Computed values

r²SCAN+rVV10 shifted to the HSE06 gap run on C34H26O4 (P-1, #2) finished: onset of direct absorption at 10 per μm = 1.96 eV, efficiency of an ideal solar cell 0.5 μm thick by direct absorption = 19.6 %